Computed values

Mg4 Sc1 Zn5 (P4/mmm) was studied in HISS, where its calculated VBM–CBM gap equals 0.00 eV.

Ga4AlAsSb4 (Cm) was studied in HSE06, where its calculated VBM–CBM gap equals 0.86 eV.

Within PBEsol, Ag3 Au1 O6 (P1) is found to have a calculated VBM–CBM gap of 0.41 eV.

Ba1 Mg1 S2 (Pmmn) was studied in r2SCAN+D4+SOC, where its calculated VBM–CBM gap equals 2.68 eV.

vacancy-ordered double perovskite Rb2ZrCl6 was studied in HSE06, where its calculated VBM–CBM gap equals 5.00 eV.

Within HSE06, a (100)-oriented O6 V2 W1 surface (P42/mnm) (9.3 Å film) (remark: doubtful: the result may owe much to the strain of another method's geometry) is found to have a calculated VBM–CBM gap of 0.78 eV.

a (101)-oriented Hf5 Rh4 Ti1 surface (P4/mmm) (9.6 Å film) was studied in HSE06, where its calculated VBM–CBM gap equals 0.00 eV.

Within HISS+SOC, Ba4 O1 P2 (Cmce) is found to have a calculated VBM–CBM gap of 1.83 eV.